| crystal | space group | theory | hole mass (at 6° from [101]) [m_e] | hole mass (at 6° from [10−1]) [m_e] | hole mass (along b) [m_e] |
|---|---|---|---|---|---|
| FrTl$_5$Br$_6$ | C2/m, monoclinic | r2SCAN+rVV10 | 0.62 | 1.5 | 1.7 |